* tetragonal Al6Co2Pt (No. 123), P = 2 GPa: PBE DOS near EF (about ±0.2 eV) 0.506 states/eV per atom
* L12 MnPt3 (Pm-3m): AM05 DOS near EF (about ±0.2 eV) 0.819 states/eV per atom, Fermi-surface average of vF 4.047 10⁵ m/s, spin polarization near the Fermi level 30.31 %, maximum atom-resolved spin moment 3.663 μB; vs lab value: ordered moment = 3.6 μB (for Mn)